rev-vdW-DF2 run on a bilayer of PtSSe (Se-Pt-S from the bottom) on GaS in AbbA CaB stacking, sites lettered from the bottom, anions in capitals, strained to a common lattice (remark: not checked against measurements; sensitive to the choice of valence shells) finished: energy relative to AbbA BcA stacking = -6.91 meV per unit cell, interlayer spacing between the facing atomic planes = 3.096 Å
r2SCAN+rVV10 run on a parallel bilayer of MgBr2 on GaSe in AbbA CaB stacking, sites lettered from the bottom, anions in capitals, strained to a common lattice (remark: not checked against measurements) finished: energy relative to AbbA BcA stacking = 1.32 meV per unit cell, interlayer spacing between the facing atomic planes = 3.331 Å, electrostatic potential step (vacuum above minus below) = 108.8 mV, interlayer shear mode of rigid layers = 13.3 cm-1, interlayer breathing mode of rigid layers = 27.1 cm-1, electron transfer from the lower layer to the upper = -2.72 ×10¹² cm⁻²
optB86b-vdW run on bilayer of HfSSe (Se-Hf-S from the bottom) on GaSe in AbbA AbC stacking, sites lettered from the bottom, anions in capitals, strained to a common lattice (remark: not checked against measurements; sensitive to the choice of valence shells) finished: energy relative to AbbA BcA stacking = 73.53 meV per unit cell, interlayer spacing between the facing atomic planes = 3.740 Å
r2SCAN+rVV10 run on bilayer of SnSSe (S-Sn-Se from the bottom) on GaSe midway between AbbA BcA and AbbA CaB stacking, sites lettered from the bottom, anions in capitals, strained to a common lattice (remark: not checked against measurements) finished: energy relative to AbbA BcA stacking = 19.03 meV per unit cell, interlayer spacing between the facing atomic planes = 3.285 Å, electrostatic potential step (vacuum above minus below) = 240.7 mV